{"formula": "PbTi3O7", "sg": "I-4m2", "xc": "r²SCANh", "electronic permittivity": 6.32, "lowest optical vibration at Γ [cm⁻¹]": -205, "highest vibration at Γ, with the longitudinal shift [cm⁻¹]": 788}
{"formula": "L-SbOF", "xc": "DFT-HSE06", "electronic permittivity": 3.31, "lowest optical vibration at Γ [cm⁻¹]": 28, "highest vibration at Γ, with the longitudinal shift [cm⁻¹]": 679}
{"formula": "M'-YTaO4", "sg": "P2/c", "xc": "r²SCANh", "electronic permittivity": 4.13, "lowest optical vibration at Γ [cm⁻¹]": 122, "highest vibration at Γ, with the longitudinal shift [cm⁻¹]": 845}
{"formula": "Li2Sr2Ca2Ge2Te4Se3", "sg": "Cm", "xc": "DFT-r2SCAN", "electronic permittivity": 9.01}
{"formula": "RbHf2TaO7", "sg": "Pnma", "xc": "r²SCANh", "electronic permittivity": 3.33, "lowest optical vibration at Γ [cm⁻¹]": 13, "highest vibration at Γ, with the longitudinal shift [cm⁻¹]": 967}
{"formula": "SnTa2MoSe3S3", "sg": "P63", "xc": "HSEsol", "electronic permittivity": 12.44, "lowest optical vibration at Γ [cm⁻¹]": 31, "highest vibration at Γ, with the longitudinal shift [cm⁻¹]": 405, "mean Born charge of Mo [e]": -3.27, "largest principal refractive index": 3.71}
{"formula": "AcScO3", "sg": "R-3c", "xc": "r²SCANh", "electronic permittivity": 4.34, "lowest optical vibration at Γ [cm⁻¹]": -50, "highest vibration at Γ, with the longitudinal shift [cm⁻¹]": 709}
{"formula": "Ca3CdO4", "sg": "I4/mmm", "xc": "DFT-r2SCAN", "electronic permittivity": 3.99, "lowest optical vibration at Γ [cm⁻¹]": 136, "highest vibration at Γ, with the longitudinal shift [cm⁻¹]": 550}
{"formula": "Sr2Ti3O8", "sg": "Cmm2", "xc": "DFT-r2SCAN", "electronic permittivity": 5.27, "lowest optical vibration at Γ [cm⁻¹]": 68, "highest vibration at Γ, with the longitudinal shift [cm⁻¹]": 852, "lowest polar vibration [cm⁻¹]": 68, "static birefringence": 10}
{"formula": "LiI", "sg": "P4/nmm", "xc": "DFT-r2SCAN", "electronic permittivity": 3.12, "experimental value": "LiI (phase not stated): electronic permittivity 3.8 (4 K)"}
{"formula": "CaI2Cl4", "sg": "Imma", "xc": "HSEsol", "electronic permittivity": 3.25, "lowest optical vibration at Γ [cm⁻¹]": -12, "highest vibration at Γ, with the longitudinal shift [cm⁻¹]": 304}
{"formula": "NaFe3(SO4)2(OH)6", "sg": "C2", "xc": "PBEsol+U", "electronic permittivity": 3.83, "lowest optical vibration at Γ [cm⁻¹]": 44, "highest vibration at Γ, with the longitudinal shift [cm⁻¹]": 3405, "mean frequency of the polar vibrations [cm⁻¹]": 68}
{"formula": "LaNb7O19", "sg": "P321", "xc": "r²SCANh", "electronic permittivity": 5.41, "lowest optical vibration at Γ [cm⁻¹]": 45, "highest vibration at Γ, with the longitudinal shift [cm⁻¹]": 1000}
{"formula": "Rb6Mn2ZrO2F10", "sg": "I4/mmm", "xc": "PBEsol+U", "electronic permittivity": 2.59, "lowest optical vibration [cm⁻¹]": 24, "highest vibration at Γ, with the longitudinal shift [cm⁻¹]": 523, "largest principal Born charge of Zr [e]": 6.92, "largest principal refractive index": 1.64}
{"formula": "Mg4Te3S", "sg": "P3m1", "xc": "DFT-r2SCAN", "electronic permittivity": 4.75}
{"formula": "BaZrTeO6", "sg": "P312", "xc": "PBE0", "electronic permittivity": 3.19, "lowest optical vibration at Γ [cm⁻¹]": 91, "highest vibration at Γ, with the longitudinal shift [cm⁻¹]": 728}
{"formula": "ordered Cd0.75Zn0.25Se", "sg": "P-43m", "xc": "HSEsol", "electronic permittivity": 6.28, "lowest optical vibration at Γ [cm⁻¹]": 46, "highest vibration at Γ, with the longitudinal shift [cm⁻¹]": 224}
{"formula": "Dy2ScAlTeSe5", "sg": "Cm", "xc": "DFT-r2SCAN", "electronic permittivity": 9.43}
{"formula": "Na2NiC6", "sg": "P4/mmm", "xc": "DFT-HSE06", "electronic permittivity": 4.21, "lowest optical vibration at Γ [cm⁻¹]": 71, "highest vibration at Γ, with the longitudinal shift [cm⁻¹]": 2107}
{"formula": "B22P3S4", "sg": "P-3m1", "xc": "DFT-r2SCAN", "electronic permittivity": 6.24, "lowest optical vibration at Γ [cm⁻¹]": 77, "highest vibration at Γ, with the longitudinal shift [cm⁻¹]": 1082}
{"formula": "TiV2O7", "sg": "Cmmm", "xc": "r²SCAN+U", "electronic permittivity": 4.93, "lowest optical vibration [cm⁻¹]": -181, "highest vibration at Γ, with the longitudinal shift [cm⁻¹]": 1042, "largest principal refractive index": 2.41, "largest principal Born charge of Ti [e]": 10.60}
{"formula": "Ba2YSb3Te8", "sg": "P21/m", "xc": "DFT-r2SCAN", "electronic permittivity": 14.04}
{"formula": "Mg2Hf3O8", "sg": "P4332", "xc": "r²SCAN0", "electronic permittivity": 3.26, "lowest optical vibration at Γ [cm⁻¹]": 82, "highest vibration at Γ, with the longitudinal shift [cm⁻¹]": 753}
{"formula": "Sb2S3", "sg": "R-3m", "xc": "DFT-r2SCAN", "electronic permittivity": 15.83, "experimental value": "Sb2S3 (Pnma): electronic permittivity 9.5 (along c, 320 K, infrared reflectance)"}
{"formula": "Bi2BeO4", "sg": "Fddd", "xc": "r²SCANh", "electronic permittivity": 5.71, "lowest optical vibration at Γ [cm⁻¹]": -123, "highest vibration at Γ, with the longitudinal shift [cm⁻¹]": 853}
{"formula": "ScSbS3", "sg": "Pnma", "xc": "r²SCANh", "electronic permittivity": 8.63, "lowest optical vibration at Γ [cm⁻¹]": 60, "highest vibration at Γ, with the longitudinal shift [cm⁻¹]": 387}
{"formula": "SrB2O4", "sg": "Pccn", "xc": "DFT-r2SCAN", "electronic permittivity": 2.72, "lowest optical vibration at Γ [cm⁻¹]": 49, "highest vibration at Γ, with the longitudinal shift [cm⁻¹]": 1429}
{"formula": "ordered Ba0.25Sr0.75MnO3", "sg": "R-3m", "xc": "HSE06, on the structure from r²SCAN", "electronic permittivity": 7.54}
{"formula": "RbBaTiTaO6", "sg": "P63/mmc", "xc": "DFT-r2SCAN", "electronic permittivity": 4.91, "lowest optical vibration at Γ [cm⁻¹]": -130, "highest vibration at Γ, with the longitudinal shift [cm⁻¹]": 842}
{"formula": "Mg4BeSi10O25", "sg": "P2/c", "xc": "DFT-r2SCAN", "electronic permittivity": 2.23, "lowest optical vibration at Γ [cm⁻¹]": 61, "highest vibration at Γ, with the longitudinal shift [cm⁻¹]": 1238}
{"formula": "La2Ag2Ti3O10", "sg": "I4/mmm", "xc": "DFT-r2SCAN", "electronic permittivity": 5.58, "lowest optical vibration at Γ [cm⁻¹]": 12, "highest vibration at Γ, with the longitudinal shift [cm⁻¹]": 866}
{"formula": "Na3Li2Cu3Ti4O12", "sg": "C2/m", "xc": "r²SCAN+U", "electronic permittivity": 4.95, "lowest optical vibration at Γ [cm⁻¹]": 72, "highest vibration at Γ, with the longitudinal shift [cm⁻¹]": 774, "lowest polar vibration [cm⁻¹]": 141, "static birefringence": 2.48}